Computed values

Calculations on SrWN3 (P1) with DFT-r2SCAN yield a net moment of 0.00 μB/atom.